CCSD(T)//ωB97X-D3(BJ) predicts that gaseous C6H6 (name: benzene) has a first vertical ionization energy of 9.46 eV and an adiabatic ionization energy of 9.23 eV.
PBE0-D3(BJ)//ωB97X-D3(BJ) predicts that gaseous GeMeI2 (name: diiodo(methyl)germanium) (remark: not checked against measurements) has a first vertical ionization energy of 7.97 eV, an adiabatic ionization energy of 7.21 eV and an electron affinity (adiabatic) of 2.97 eV.
r2SCAN-D4//ωB97X-D3(BJ) gives gaseous Ga(dmae) (name: (2-dimethylaminoethoxo)gallium) (remark: not checked against measurements) a first vertical ionization energy of 7.68 eV and an adiabatic ionization energy of 7.38 eV.
B2GP-PLYP-D3(BJ)//ωB97X-D3(BJ) gives gaseous Si(SiMe3)F2 (name: difluoro(trimethylsilyl)silicon) (remark: not checked against measurements) a first vertical ionization energy of 7.72 eV, an EA_v of 0.83 eV, an electron affinity (adiabatic) of 1.46 eV and a vertical detachment energy of the anion of 1.98 eV.
PBE0-D3(BJ)//ωB97X-D3(BJ) predicts that gaseous Mo(NtBu)2Cl2 (name: bis(tert-butylimido)dichloromolybdenum) (remark: not checked against measurements) has a first vertical ionization energy of 8.63 eV, an adiabatic ionization energy of 7.96 eV, an EA_v of 0.91 eV, an electron affinity (adiabatic) of 1.59 eV and a vertical detachment energy of the anion of 2.14 eV.
r2SCAN-D4//ωB97X-D3(BJ) predicts that gaseous ZrCl3(OSiMe3) (name: trichloro(trimethylsiloxo)zirconium) (remark: not checked against measurements) has a first vertical ionization energy of 9.90 eV, an adiabatic ionization energy of 9.33 eV, an EA_v of 0.30 eV, an electron affinity (adiabatic) of 1.02 eV and a vertical detachment energy of the anion of 1.91 eV.
PBE0-D3(BJ)//ωB97X-D3(BJ) gives gaseous ReI (name: rhenium monoiodide) (remark: not checked against measurements; a ground state's spin is unsure) a first vertical ionization energy of 7.57 eV, an adiabatic ionization energy of 7.43 eV and an electron affinity (adiabatic) of 1.75 eV.
ωB97M-V//ωB97X-D3(BJ) gives gaseous GeF2Cl (name: chlorodifluorogermyl radical) (remark: not checked against measurements) a first vertical ionization energy of 10.69 eV, an adiabatic ionization energy of 9.41 eV, an EA_v of 2.94 eV, an electron affinity (adiabatic) of 3.85 eV and a vertical detachment energy of the anion of 4.47 eV.
PBE0-D3(BJ)//ωB97X-D3(BJ) predicts that gaseous CrH2 (name: chromium dihydride) (remark: not checked against measurements) has a first vertical ionization energy of 8.80 eV, an adiabatic ionization energy (rearranged cation) of 6.42 eV, an EA_v of 0.54 eV, an electron affinity (adiabatic) of 1.31 eV and a vertical detachment energy of the anion of 1.78 eV.
ωB97M-V//ωB97X-D3(BJ) predicts that gaseous CHI3 (name: triiodomethane) has a first vertical ionization energy of 9.21 eV.
CCSD(T)//ωB97X-D3(BJ) predicts that gaseous Ge(NH2)3 (name: triamidogermanium) (remark: not checked against measurements) has a first vertical ionization energy of 7.19 eV, an adiabatic ionization energy of 6.01 eV, an EA_v of 0.90 eV, an electron affinity (adiabatic) of 1.56 eV and a vertical detachment energy of the anion of 2.14 eV.
CCSD(T)//ωB97X-D3(BJ) gives gaseous CrO2Cl (name: chlorodioxochromium) (remark: not checked against measurements; a large triples correction; spin-contaminated) a first vertical ionization energy of 10.30 eV and an adiabatic ionization energy of 10.09 eV.
PBE0-D3(BJ)//ωB97X-D3(BJ) gives gaseous TaCl3Br2 (name: dibromotrichlorotantalum) (remark: not checked against measurements) a first vertical ionization energy of 10.34 eV, an adiabatic ionization energy (rearranged cation) of 9.37 eV, an EA_v of 2.34 eV, an electron affinity (adiabatic) of 2.59 eV and a vertical detachment energy of the anion of 2.83 eV.
B2GP-PLYP-D3(BJ)//ωB97X-D3(BJ) gives gaseous HfHF2 (name: difluorohydridohafnium) (remark: not checked against measurements) a first vertical ionization energy of 8.15 eV, an adiabatic ionization energy of 7.69 eV, an EA_v of 0.86 eV, an electron affinity (adiabatic) of 0.88 eV and a vertical detachment energy of the anion of 0.94 eV.
B2GP-PLYP-D3(BJ)//ωB97X-D3(BJ) gives gaseous In(hfac) (name: (hexafluoroacetylacetonato)indium) (remark: not checked against measurements) a first vertical ionization energy of 9.75 eV, an adiabatic ionization energy of 9.01 eV, an EA_v of 0.86 eV, an electron affinity (adiabatic) of 1.47 eV and a vertical detachment energy of the anion of 1.96 eV.
PBE0-D3(BJ)//ωB97X-D3(BJ) gives gaseous hmds (name: bis(trimethylsilyl)aminyl radical) (remark: not checked against measurements) a first vertical ionization energy of 8.32 eV, an adiabatic ionization energy (rearranged cation) of 5.62 eV, an EA_v of 1.85 eV and a vertical detachment energy of the anion of 2.90 eV.
B2GP-PLYP-D3(BJ)//ωB97X-D3(BJ) gives gaseous BH3(SMe2) (name: (dimethyl sulfide)trihydridoboron) (remark: not checked against measurements) a first vertical ionization energy of 10.12 eV and an adiabatic ionization energy of 9.07 eV.
ωB97M-V//ωB97X-D3(BJ) gives gaseous Fe(CO)2 (name: dicarbonyliron) (remark: not checked against measurements) a first vertical ionization energy of 6.58 eV.
r2SCAN-D4//ωB97X-D3(BJ) gives gaseous LaHCl2 (name: dichlorohydridolanthanum) (remark: not checked against measurements) a first vertical ionization energy of 9.17 eV, an adiabatic ionization energy of 8.59 eV, an EA_v of 1.23 eV, an electron affinity (adiabatic) of 1.29 eV and a vertical detachment energy of the anion of 1.41 eV.
PBE0-D3(BJ)//ωB97X-D3(BJ) predicts that gaseous AlH2(OH) (name: dihydrido(hydroxo)aluminium) (remark: not checked against measurements) has a first vertical ionization energy of 10.87 eV and an adiabatic ionization energy of 10.26 eV.
PBE0-D3(BJ)//ωB97X-D3(BJ) gives gaseous HfCl2(NMe2) (name: dichloro(dimethylamido)hafnium) (remark: not checked against measurements) a first vertical ionization energy of 7.01 eV, an adiabatic ionization energy of 6.80 eV, an EA_v of 0.67 eV, an electron affinity (adiabatic) of 0.72 eV and a vertical detachment energy of the anion of 0.88 eV.
CCSD(T)//ωB97X-D3(BJ) gives gaseous MgH(NHMe) (name: hydrido(methylamido)magnesium) (remark: not checked against measurements) a first vertical ionization energy of 8.10 eV, an adiabatic ionization energy of 7.81 eV, an electron affinity (adiabatic) of 0.21 eV and a vertical detachment energy of the anion of 0.72 eV.
CCSD(T)//ωB97X-D3(BJ) gives gaseous YH2 (name: yttrium dihydride) (remark: not checked against measurements) a first vertical ionization energy of 6.24 eV and an adiabatic ionization energy of 6.20 eV.
PBE0-D3(BJ)//ωB97X-D3(BJ) predicts that gaseous Ni(CO)2(NMe3) (name: dicarbonyl(trimethylamine)nickel) (remark: not checked against measurements; the double hybrid and the other functionals disagree) has a first vertical ionization energy of 6.91 eV and an adiabatic ionization energy of 6.36 eV.